First-principles data

compound, space group, case, theory, substitution energy [eV]
Sr₃Si₂Sb₄, C2/c, "S dopant on a Sb site (next to 1 Si), 1/16 substitution", PBEsol, -1.34